Computed values

CsKH₂S₂ (Pm, No. 6), -2% biaxial strain in the (100) plane by HISS -> calculated smallest direct gap 4.661 eV